First-principles data

When cubic Co3Se4 is calculated with BEEF-vdW, the density of electronic states g(E) within roughly 0.4 eV on either side of the Fermi level is 0.795 states/eV per atom.
We ran MS1 on TiZnAl in No. 194 (+2% [1-100] uniaxial strain) (remark: doubtful) and found that its density of electronic states g(E) within roughly 0.2 eV on either side of the Fermi level is 0.479 states/eV per atom.
We ran HSE06 on Cu3SbS4 in P-43m and found that its calculated Eg is 0.00 eV. When Cu3SbS4 (famatinite, I-42m) is measured, the band gap is 0.74 eV (298 K).
When CaPd4O8 in No. 166 (ε_biax = -3% in the (0001) plane) is calculated with BEEF-vdW, the strain energy is 17.07 meV per atom and the average in-plane stress (tensile positive) is -6.315 GPa.